Simulation summary

When a Ta(Al) center in Al3Ta (No. 139) (Al sublattice 4d, Strukturbericht D0_22) is calculated with RPBE + defect scattering theory (remark: not checked against measurements; only the initial slope, as a whole at.% may add far less; may not be converged with the cell's size; spin-orbit coupling would change it), the residual resistivity in the dilute limit (averaged over directions) is 73.1 μΩ cm per at.%.
When an O atom (bonded to 4 In; 3.43 Å from the defect) at interstitial H (charge +1; as a hydroxyl; nearest metals Zn at 2.5 Å, In at 2.6 Å, In at 2.6 Å, In at 2.7 Å and Ga at 2.9 Å) in reduced-density amorphous InGaZnO4 (ρ = 5.53 g cm⁻³) is calculated with r²SCAN (remark: such values missed their lab check; a learned potential made the glass), the quadrupole coupling C_Q of ¹⁷O is 3.40 MHz and the field-gradient asymmetry η is 0.68.
We ran harmonic transition-state theory on optB88-vdW//rev-vdW-DF2 on the reaction AlH(iPr-amd)* → Al(iPr-amd)* + H* on Al/Co-terminated CoAl(110) (iPr-amd: N,N'-diisopropylacetamidinate) (remark: the same calculation in rev-vdW-DF2 missed its lab check on barriers; the program warned about an electronic state) and found that its log10 of the forward rate constant in s⁻¹ (200 °C) is 13.0, its log10 of the forward rate constant in s⁻¹ (300 °C) is 13.1, its log10 of the forward rate constant in s⁻¹ (400 °C) is 13.1 and its log10 of the backward rate constant in s⁻¹ (300 °C, per site at unit coverages) is 12.5.
When the first intermediate in the aqueous cleavage of the B-O bond of B(OH)2-OSi(OH)3 (a cluster model of borosilicate glass) by HF with acetic acid (3 further explicit waters, etchant at 1 mol/L, its parts already together, associative path; at this point: adduct) is calculated with B3LYP-D4/C-PCM, the B-O distance (bond to the leaving group) is 1.442 Å, the B-F distance (new bond) is 1.491 Å and the angle between the new bond and the bond to the leaving group is 109 degrees.
We ran RPBE ΔSCF on r2SCAN+rVV10 geometries on a surface Ru atom (bonded to O and 9 Ru, and to C of the adsorbate; 1.1 Å below the adsorbate-free surface's top heavy atom; one of 2 alike) beside intact adsorbed 3-hexyne on Ru(0001) slab with an ordered (2×2) overlayer of O adatoms in threefold hcp positions (¼ monolayer) (surface concentration Γ = 0.99 nm⁻²) (remark: its lab check passed, but had no case like this) and found that its core-level Ru 3d5/2 binding energy (from the Fermi level, calibrated to one measured line) is 280.10 eV and its core-level Ru 3d5/2 binding-energy shift (relative to the substrate's own line) is 0.11 eV.
When HF2⁻-mediated Ge–Si bond scission in the SiGe model cluster Ge(GeH3)2(OH)-SiH3 in water (direct reaction in 1 M etchant without forming an adduct, 3 extra explicit solvent waters) is calculated with ωB97M-V/SMD//B3LYP-D4 (remark: this method missed its lab check; the change with temperature is unreliable; ωB97M-V's barriers for Ge and SiGe are far above those from measured etch rates), the Gibbs energy barrier at 80 °C (largest rise from the reactants or any minimum reached first) is 156.2 kJ/mol and the log10 of the Eyring rate per bond in s⁻¹ (80 °C, 1 mol/L of etchant) is -10.2.
When the formation of CH3COOH and Si(GeH3)(OGeH3)(OSiH3)2 from CH3C(O)OOH and Si(GeH3)2(OSiH3)2 in aqueous solution (1 mol dm⁻³ in pure water, undissociated forms, no explicit solvent) is calculated with PBE0-D3(BJ)/SMD//B3LYP-D4 (remark: checked against only a few measurements), the Gibbs energy of reaction at 25 °C is -452.0 kJ/mol.
We ran r2SCAN + T-matrix and Boltzmann transport on a C(O) center in monoclinic Ga2O3 (threefold (two tetrahedral Ga neighbors) O site, charge +4, C relaxed off the site, like an interstitial beside a vacancy, no free-carrier scattering, 1e20 defects/cm³, axes b < c < a) (remark: this method missed its lab check on dopants that give free carriers; the defect's scattering is probably a little low; rough, as a distortion around the defect is nearly unstable) and found that its lattice thermal conductivity at 300 K (along a) is 7.45 W/(m K), its lattice thermal conductivity at 300 K (along b) is 11.1 W/(m K) and its lattice thermal conductivity at 300 K (perpendicular to a and b) is 10.2 W/(m K).
We ran harmonic transition-state theory on r2SCAN+rVV10//rev-vdW-DF2 on the reaction Mo(CH2CHCH2)Cp(CO)2* → Mo(CH2CHCH2)(CO)2* + (Cp)* on Mo(110) precovered with 4.6 H per nm² (A = 1.75 nm²) (remark: the same calculation in rev-vdW-DF2 missed its lab check on clean surfaces' barriers; may be too fast, as any rise to the separated fragments isn't counted; DFT didn't follow the whole path) and found that its log10 of the reaction probability per collision from the gas (300 °C, if the layer doesn't block it) is 0.0.
When a substrate-free HfO2 film 8 cation layers thick, cut parallel to the (-101) plane of the monoclinic P21/c crystal (3 HCl adsorbed on each surface per 35 Å² cell) is calculated with r2SCAN+rVV10 (remark: not checked against measurements), the surface stress along the cell's 5.18 Å edge (positive if tensile) is 0.85 N/m, the surface stress perpendicular to the cell's 5.18 Å edge (positive if tensile) is -0.22 N/m and the magnitude of the shear surface stress along the cell's 5.18 Å edge is 0.01 N/m.
We ran r²SCAN on a Ni(i) center in cubic BP (remark: this charge state isn't settled) and found that its Bader charge of the Ni atom (defect charge +1) is 0.29 e.
When a Ga atom (bonded to 4 O and 1 H; to 4 O without the defect; 2.05 Å from the defect) at interstitial H (charge -1; as H on metal; nearest metals In at 1.8 Å, Ga at 2.1 Å, In at 2.3 Å, Ga at 3.3 Å and In at 3.4 Å) in amorphous indium gallium oxide with an atomic In:Ga ratio of 1:1 is calculated with LAK on r2SCAN geometries (remark: such values missed their lab check; a learned potential made the glass; usually not the lowest form at this charge), the quadrupole coupling C_Q of ⁷¹Ga is -21.4 MHz.
When monoclinic (P21/c) Hf0.5Zr0.5O2 with Y on 6.25% of the cation sites and compensating vacancies on 1.56% of the O sites (clamped to the polar phase's (001) plane at 0% biaxial strain, in its own lowest orientation, one quasi-random Hf15Zr15Y2O63 cell) is calculated with r2SCAN+rVV10, the mean Bader charge of Y is 2.24 e, the mean Bader charge of Hf is 2.71 e, the mean Bader charge of Zr is 2.68 e and the mean Bader charge of O is -1.35 e.
We ran B2GP-PLYP-D3(BJ)//ωB97X-D3(BJ) on gaseous AlMe3(PH3) (name: trimethyl(phosphine)aluminium) (remark: not checked against measurements; the ion is at best metastable) and found that its anion vertical detachment energy is 1.11 eV.
We ran rev-vdW-DF2 on the transition state for diffusion of H into the Pd(111) surface (1.7 H atoms/nm², between its most stable site on the surface and that up to 2.15 Å deep) and found that its height of H above the clean surface's top atoms is -0.30 Å, its distance from H to the nearest Pd is 1.72 Å and its Bader charge of H is -0.04 e.
We ran harmonic transition-state theory on optB88-vdW//rev-vdW-DF2 on the RhH(PF3)2* → RhH(PF3)* + PF3* step on Si-terminated RhSi(011), MnP prototype, with b < a < c (remark: the same calculation in rev-vdW-DF2 missed its lab check on barriers) and found that its log10 of the forward rate constant in s⁻¹ (200 °C) is -0.1, its log10 of the forward rate constant in s⁻¹ (300 °C) is 2.2, its log10 of the forward rate constant in s⁻¹ (400 °C) is 3.8 and its log10 of the backward rate constant in s⁻¹ (300 °C, per site at unit coverages) is 4.4.